Calculated properties

LaCuNiGe2 (Cmme, #67)
functional: GGA-PBEsol
electronic DOS in a window of about ±0.4 eV centered on the Fermi energy: 0.446 states/eV per atom